Calculated properties

[transition-state theory on rev-vdW-DF2//r2SCAN+rVV10 (no better than guessing on published processes)] bare Mo(110) versus amorphous SiO2 with 4.1 Si-CH3 per nm², initial uptake of MoCl5 after the inhibitor (dimethylamino)trimethylsilane (100 Pa; a full layer wherever it stays), at 10 Pa precursor (remark: this method missed its lab check on sticking probabilities; first steps on ideal surfaces, not a film's selectivity; one patch of a glass that a learned potential made; the limits are for a further step that takes 1 s or no time; the slab may have a lower form; this approach missed its lab check on selectivity; uptake on Mo(110) may be too high): lower limit of log10 of the uptake rate on Mo(110) over that on methylated SiO2 (250 °C) = 18.9, lower limit of log10 of the uptake rate on Mo(110) over that on methylated SiO2 (400 °C) = 15.8, lower limit of log10 of the uptake rate on Mo(110) over that on methylated SiO2 (550 °C) = 13.8, upper limit of log10 of the uptake rate on Mo(110) over that on methylated SiO2 (250 °C) = 22.2, upper limit of log10 of the uptake rate on Mo(110) over that on methylated SiO2 (400 °C) = 18.4, upper limit of log10 of the uptake rate on Mo(110) over that on methylated SiO2 (550 °C) = 16.0